LiScMo3O8 (P3m1): calculated and measured properties

### Density
| source | value | notes |
|---|---|---|
| r²SCAN | 5.53 g/cm³ | calculated |
| r2SCAN+U | 5.52 g/cm³ | calculated |
| experiment | 5.51 g/cm³ | powder |